Simulation summary

Within PBE0-D3(BJ)/SMD//B3LYP-D4 with no outer waters and a literature proton hydration energy, [ZrF2(OH)2(H2O)2] = [ZrF2(OH)3(H2O)]⁻ + H⁺ in aqueous solution (remark: the same calculation in ωB97M-V/SMD missed its lab check; the method's mean absolute error on like measurements is 4.1 log units) is found to have a pKa value at 25 °C of 9.7. the acid dissociation [Si(C3H2O4)(C3H3O4)(OH)(H2O)2] ⇌ [Si(C3H2O4)2(OH)(H2O)]⁻ + H2O + H⁺ in aqueous solution (ligand, in any protonation state: malonate) was studied in ωB97M-V/SMD//B3LYP-D4 with no outer waters and a literature proton hydration energy (remark: this method missed its lab check; the method's mean absolute error on like measurements is 4.1 log units), where its pKa value at 25 °C equals -8.4 and its standard molar Gibbs energy of reaction at 25 °C equals -48.1 kJ/mol. Within PBE0-D3(BJ)/SMD//B3LYP-D4 with no outer waters and a literature proton hydration energy, the loss of H⁺ from the monoanion C4H5O6⁻ to form the dianion C4H4O6²⁻ in water (ligand, in any protonation state: L-tartrate) (remark: the same calculation in ωB97M-V/SMD missed its lab check; the method's mean absolute error on like measurements is 3.8 log units) is found to have a pKa value at 25 °C of 6.3. the ionization equilibrium [Ni(C2H3O2)(H2O)5]⁺ ⇌ H⁺ + [Ni(C2H3O2)(OH)(H2O)4] in aqueous media (ligand, in any protonation state: acetate) was studied in ωB97M-V/SMD//B3LYP-D4 with no outer waters and a literature proton hydration energy (remark: this method missed its lab check; the method's mean absolute error on like measurements is 4.1 log units), where its pKa value at 25 °C equals 10.9 and its standard molar Gibbs energy of reaction at 25 °C equals 62.4 kJ/mol. Within r2SCAN-D4/SMD//B3LYP-D4 with 12 explicit outer waters, the aqueous equilibrium [Ir(OH)2(H2O)4]⁺ ⇌ [Ir(OH)3(H2O)3] + H⁺ (remark: the same calculation in ωB97M-V/SMD missed its lab check; the method's mean absolute error on like measurements is 2.6 log units) is found to have a pKa value at 25 °C of 3.5. Within ωB97M-V/SMD//B3LYP-D4 with no outer waters and a literature proton hydration energy, the aqueous ionization of [Ge(OH)(H2O)3]⁺ to [Ge(OH)2(H2O)] and H⁺ accompanied by H2O loss (remark: this method missed its lab check; the method's mean absolute error on like measurements is 4.1 log units) is found to have a pKa value at 25 °C of -4.8 and a standard molar Gibbs energy of reaction at 25 °C of -27.3 kJ/mol. Within ωB97M-V/SMD//B3LYP-D4 with 12 explicit outer waters, the reaction [Ru(C6H5N3)(H2O)5]²⁺ ⇌ [Ru(C6H4N3)(H2O)5]⁺ + H⁺ in aqueous solution (ligand, in any protonation state: benzotriazole) (remark: this method missed its lab check; the method's mean absolute error on like measurements is 1.6 log units) is found to have a pKa value at 25 °C of 4.5 and a standard molar Gibbs energy of reaction at 25 °C of 25.7 kJ/mol. the reaction [Ni(C3H4N2)(H2O)5]²⁺ ⇌ [Ni(C3H4N2)(OH)(H2O)4]⁺ + H⁺ in aqueous solution (ligand, in any protonation state: imidazole) was studied in r2SCAN-D4/SMD//B3LYP-D4 with no outer waters and a literature proton hydration energy (remark: the same calculation in ωB97M-V/SMD missed its lab check; the method's mean absolute error on like measurements is 4.0 log units), where its pKa value at 25 °C equals 12.7. Within ωB97M-V/SMD//B3LYP-D4 with 12 explicit outer waters, the aqueous equilibrium [SbF(OH)2(H2O)] ⇌ [SbF(OH)3]⁻ + H⁺ (remark: this method missed its lab check; the method's mean absolute error on like measurements is 1.6 log units) is found to have a pKa value at 25 °C of 6.6 and a standard molar Gibbs energy of reaction at 25 °C of 37.6 kJ/mol. Within r2SCAN-D4/SMD//B3LYP-D4 with 12 explicit outer waters, the ionization equilibrium [Mg(HO2)(H2O)5]⁺ ⇌ H⁺ + [Mg(HO2)(OH)(H2O)4] in aqueous media (ligand, in any protonation state: peroxide) (remark: the same calculation in ωB97M-V/SMD missed its lab check; the method's mean absolute error on like measurements is 2.6 log units) is found to have a pKa value at 25 °C of 8.4. Within ωB97M-V/C-PCM//B3LYP-D4 with no outer waters and a literature proton hydration energy, the aqueous equilibrium [BaF(H2O)7]⁺ + H2O ⇌ [BaF(OH)(H2O)7] + H⁺ (remark: the same calculation in ωB97M-V/SMD missed its lab check) is found to have a pKa value at 25 °C of 18.8. Within PBE0-D3(BJ)/SMD//B3LYP-D4 with 12 explicit outer waters, the aqueous equilibrium [VO(OH)2(H2O)2] ⇌ [VO(OH)3(H2O)]⁻ + H⁺ (remark: the same calculation in ωB97M-V/SMD missed its lab check; the method's mean absolute error on like measurements is 2.2 log units) is found to have a pKa value at 25 °C of 6.2. the reaction [NbOF3(OH)(H2O)]⁻(aq) ⇌ [NbOF3(OH)2]²⁻(aq) + H⁺(aq) was studied in r2SCAN-D4/SMD//B3LYP-D4 with no outer waters and a literature proton hydration energy (remark: the same calculation in ωB97M-V/SMD missed its lab check; the method's mean absolute error on like measurements is 4.0 log units), where its pKa value at 25 °C equals 12.2. the aqueous ionization of [Hf(OH)3(H2O)4]⁺ to [Hf(OH)4(H2O)2] and H⁺ accompanied by H2O loss was studied in ωB97M-V/SMD//B3LYP-D4 with 12 explicit outer waters plus a DLPNO-CCSD(T) correction found without them (remark: the same calculation in ωB97M-V/SMD missed its lab check; the method's mean absolute error on like measurements is 1.9 log units), where its pKa value at 25 °C equals 5.5. the acid–base equilibrium [In(NH3)3(H2O)3]³⁺ ⇌ H⁺ + [In(NH3)3(OH)(H2O)2]²⁺ in aqueous medium was studied in LC-ωPBE-D3(BJ)/SMD//B3LYP-D4 with no outer waters and a literature proton hydration energy (remark: the same calculation in ωB97M-V/SMD missed its lab check; the method's mean absolute error on like measurements is 4.1 log units), where its pKa value at 25 °C equals 4.1. the reaction [Pd(C2H3N3)(H2O)3]²⁺ ⇌ [Pd(C2H3N3)(OH)(H2O)2]⁺ + H⁺ in aqueous solution (ligand, in any protonation state: 1,2,4-triazole) was studied in r2SCAN-D4/SMD//B3LYP-D4 with 12 explicit outer waters (remark: the same calculation in ωB97M-V/SMD missed its lab check; the method's mean absolute error on like measurements is 2.6 log units), where its pKa value at 25 °C equals 3.1. Within r2SCAN-D4/SMD//B3LYP-D4 with 12 explicit outer waters, the aqueous equilibrium C6H7NO6²⁻ ⇌ C6H6NO6³⁻ + H⁺ (ligand, in any protonation state: nitrilotriacetate) (remark: the method's mean absolute error on like measurements is 2.0 log units) is found to have a pKa value at 25 °C of 11.8. the aqueous equilibrium [Ru(NH2OH)2(H2O)4]³⁺ ⇌ [Ru(NH2OH)2(OH)(H2O)3]²⁺ + H⁺ (ligand, in any protonation state: hydroxylamine) was studied in ωB97M-V/C-PCM//B3LYP-D4 with no outer waters and a literature proton hydration energy (remark: the same calculation in ωB97M-V/SMD missed its lab check), where its pKa value at 25 °C equals -11.6. the aqueous equilibrium [AsO2(OH)2]⁻ ⇌ [AsO3(OH)]²⁻ + H⁺ was studied in DLPNO-CCSD(T)/CBS//B3LYP-D4 plus ωB97M-V/SMD solvation with no outer waters and a literature proton hydration energy (remark: the same calculation in ωB97M-V/SMD missed its lab check; the method's mean absolute error on like measurements is 4.4 log units), where its pKa value at 25 °C equals 14.5. the acid–base equilibrium [CeCl(H2O)7]³⁺ ⇌ H⁺ + [CeCl(OH)(H2O)6]²⁺ in aqueous medium was studied in ωB97M-V/SMD//B3LYP-D4 with no outer waters and a literature proton hydration energy (remark: this method missed its lab check; the method's mean absolute error on like measurements is 4.1 log units), where its pKa value at 25 °C equals -9.3 and its standard molar Gibbs energy of reaction at 25 °C equals -52.9 kJ/mol. the reaction [TiF(OH)(H2O)4]²⁺ ⇌ [TiOF(H2O)4]⁺ + H⁺ in aqueous solution was studied in ωB97M-V/SMD//B3LYP-D4 with 12 explicit outer waters (remark: this method missed its lab check; the method's mean absolute error on like measurements is 1.6 log units; a structure keeps a stray imaginary mode), where its pKa value at 25 °C equals 0.2 and its standard molar Gibbs energy of reaction at 25 °C equals 1.3 kJ/mol. the acid–base equilibrium [Ga(NH2OH)(H2O)5]³⁺ ⇌ H⁺ + [Ga(NH2OH)(OH)(H2O)4]²⁺ in aqueous medium (ligand, in any protonation state: hydroxylamine) was studied in PBE0-D3(BJ)/SMD//B3LYP-D4 with 12 explicit outer waters (remark: the same calculation in ωB97M-V/SMD missed its lab check; the method's mean absolute error on like measurements is 2.2 log units), where its pKa value at 25 °C equals 0.5. the aqueous-phase reaction Ti(H3SiO4)(OH)3(H2O)2 → TiO(H3SiO4)(OH)2⁻ + 2 H2O + H⁺ (ligand, in any protonation state: silicate) was studied in ωB97M-V/C-PCM//B3LYP-D4 with no outer waters and a literature proton hydration energy (remark: the same calculation in ωB97M-V/SMD missed its lab check), where its pKa value at 25 °C equals 4.3. the aqueous equilibrium [CrF2(H2O)4]⁺ ⇌ [CrF2(OH)(H2O)3] + H⁺ was studied in ωB97M-V/SMD//B3LYP-D4 with 12 explicit outer waters (remark: this method missed its lab check; the method's mean absolute error on like measurements is 1.6 log units), where its pKa value at 25 °C equals 3.0 and its standard molar Gibbs energy of reaction at 25 °C equals 17.1 kJ/mol. the reaction [Co(C2H5O7P2)(H2O)4]⁻(aq) ⇌ [Co(C2H4O7P2)(H2O)4]²⁻(aq) + H⁺(aq) (ligand, in any protonation state: 1-hydroxyethane-1,1-diphosphonate) was studied in PBE0-D3(BJ)/SMD//B3LYP-D4 with 12 explicit outer waters (remark: the same calculation in ωB97M-V/SMD missed its lab check; the method's mean absolute error on like measurements is 2.2 log units), where its pKa value at 25 °C equals 6.0. the aqueous ionization of [Ga(C6H6O7)(H2O)4]⁺ to [Ga(C6H5O7)(H2O)3] and H⁺ accompanied by H2O loss (ligand, in any protonation state: citrate) was studied in PBE0-D3(BJ)/SMD//B3LYP-D4 with no outer waters and a literature proton hydration energy (remark: the same calculation in ωB97M-V/SMD missed its lab check; the method's mean absolute error on like measurements is 4.1 log units), where its pKa value at 25 °C equals -0.1. the aqueous equilibrium [GaCl(H2O)5]²⁺ ⇌ [GaCl(OH)(H2O)4]⁺ + H⁺ was studied in DLPNO-CCSD(T)/CBS//B3LYP-D4 plus ωB97M-V/SMD solvation with no outer waters and a literature proton hydration energy (remark: the same calculation in ωB97M-V/SMD missed its lab check; the method's mean absolute error on like measurements is 4.4 log units), where its pKa value at 25 °C equals -1.1. Within ωB97M-V/SMD//B3LYP-D4 with no outer waters and a literature proton hydration energy, the aqueous equilibrium [Si(C2O4)2(H2O)2] ⇌ [Si(C2O4)2(OH)(H2O)]⁻ + H⁺ (ligand, in any protonation state: oxalate) (remark: this method missed its lab check; the method's mean absolute error on like measurements is 4.1 log units) is found to have a pKa value at 25 °C of -10.7 and a standard molar Gibbs energy of reaction at 25 °C of -61.1 kJ/mol. Within LC-ωPBE-D3(BJ)/SMD//B3LYP-D4 with no outer waters and a literature proton hydration energy, the reaction [FeCl(H2O)5]²⁺ ⇌ [FeCl(OH)(H2O)4]⁺ + H⁺ in aqueous solution (remark: the same calculation in ωB97M-V/SMD missed its lab check; the method's mean absolute error on like measurements is 4.1 log units) is found to have a pKa value at 25 °C of -2.4. Within PBE0-D3(BJ)/SMD//B3LYP-D4 with 12 explicit outer waters, [NbOF(OH)2(H2O)2] = [NbOF(OH)3(H2O)]⁻ + H⁺ in aqueous solution (remark: the same calculation in ωB97M-V/SMD missed its lab check; the method's mean absolute error on like measurements is 2.2 log units) is found to have a pKa value at 25 °C of 6.9. Within LC-ωPBE-D3(BJ)/SMD//B3LYP-D4 with no outer waters and a literature proton hydration energy, the reversible dissociation of C2H7NO(aq) to C2H6NO⁻(aq) and H⁺(aq) (ligand, in any protonation state: ethanolamine) (remark: the same calculation in ωB97M-V/SMD missed its lab check; the method's mean absolute error on like measurements is 3.8 log units) is found to have a pKa value at 25 °C of 26.7. the aqueous ionization of [Cu(NO3)(H2O)5]⁺ to [Cu(NO3)(OH)(H2O)3] and H⁺ accompanied by H2O loss (ligand, in any protonation state: nitrate) was studied in ωB97M-V/SMD//B3LYP-D4 with 12 explicit outer waters (remark: this method missed its lab check; the method's mean absolute error on like measurements is 1.6 log units), where its pKa value at 25 °C equals 5.9 and its standard molar Gibbs energy of reaction at 25 °C equals 33.6 kJ/mol.